Computed values

HoFe3Ge2 in P63/mmc was studied in r2SCAN, where its bulk modulus B equals 114 GPa.
Within r2SCAN, monoclinic Cd$_4$GeS$_6$ in Cc is found to have a bulk modulus B of 40 GPa.
beta-SrCN$_2$ was studied in r2SCAN, where its bulk modulus B equals 62 GPa.
Within r2SCAN, cubic Ca$_4$Os$_6$O$_{19}$ in I23 is found to have a bulk modulus B of 136 GPa.
rhombohedral Ca$_4$Al$_2$Si$_2$O$_{11}$ in R$\bar{3}$c was studied in r2SCAN+rVV10, where its bulk modulus B equals 162 GPa.
rock salt CaPo was studied in r2SCAN, where its bulk modulus B equals 35 GPa.
orthorhombic Li$_2$SnSe$_3$ in Cmc2$_1$ was studied in r2SCAN+rVV10, where its bulk modulus B equals 31 GPa.
monoclinic Ta$_3$NbW in C2/m was studied in r2SCAN, where its bulk modulus B equals 216 GPa.